First-principles data

When a surface Ta atom (bonded to 10 Ta, and to Cl of the adsorbate; level with the adsorbate-free surface's top heavy atom; one of 3 alike) beside intact adsorbed SiMe3Cl on pristine tantalum (110) substrate (coverage 0.81 per nm²) is calculated with r²SCAN ΔSCF on r²SCAN+rVV10 geometries (remark: its lab check passed, but had no case like this; at best metastable, as a reacted form is lower), the Ta 4f7/2 core-level binding energy relative to EF (calibrated against one experimental peak) is 22.04 eV, the XPS chemical shift of Ta 4f7/2 from the substrate component is 0.47 eV, the initial-state part of BE(Ta 4f7/2) − BE(substrate Ta 4f7/2) is 0.61 eV and the relaxation contribution to the Ta 4f7/2 chemical shift with respect to the substrate peak is -0.14 eV. We ran PBEsol ΔSCF on r²SCAN+rVV10 geometries on a surface Ta atom (bonded to 5 N, and to Cl and Ti of the adsorbate; 0.5 Å below the adsorbate-free surface's top heavy atom; one of 2 alike) beside intact adsorbed TiCl4 on clean cubic TaN(100) in a distorted geometry (coverage 0.65 per nm²) (remark: its lab check passed, but had no case like this; the thin slab distorts; the surface is metastable, as it has a lower form; the slab is probably too thin, so it may be 0.4 eV off; its calibration, in a metal, may not carry over) and found that its Ta 4f7/2 core-level binding energy relative to EF (calibrated against one experimental peak) is 23.73 eV. When a Ta atom (in Cl4Ta; bonded to 4 Cl, and to 2 O of the surface) of the adsorbed product of the step O-H* + TaCl5 → O-TaCl4* + HCl on OH-terminated amorphous HfO₂ (6.7 OH nm⁻²) (coverage 0.84 per nm²) is calculated with r²SCAN ΔSCF on r²SCAN+rVV10 geometries (remark: its lab check passed, but had no case like this; one small patch, and a learned potential made the glass; its calibration, in a metal, may not carry over; the product may have lower forms; less sure for a transition metal in a compound), the EB(Ta 4f7/2) (adsorbate-free surface E_vac = 0, calibrated to one experimental line) is 31.20 eV. When a Ta atom (in C8H24N4Ta; bonded to 4 N, and to 2 O of the surface) of the adsorbed product of the step O-H* + Ta(NMe2)5 → O-Ta(NMe2)4* + HNMe2 on hydroxylated wz-ZnO(0001) (5.6 μ-OH nm⁻²) (coverage 0.92 per nm²) is calculated with HSE06 ΔSCF on r²SCAN+rVV10 geometries (remark: its lab check passed, but had no case like this; the slab has an unscreened polarization field; the slab's own field lowers the top's lines by roughly 0.2 eV against the substrate's; its calibration, in a metal, may not carry over; the product may have lower forms; less sure for a transition metal in a compound), the EB(Ta 4f7/2) (adsorbate-free surface E_vac = 0, calibrated to one experimental line) is 27.48 eV.